formula  space group  functional  bulk modulus [GPa]
MgBeSi2P4  I-4  DFT (PBEsol)  86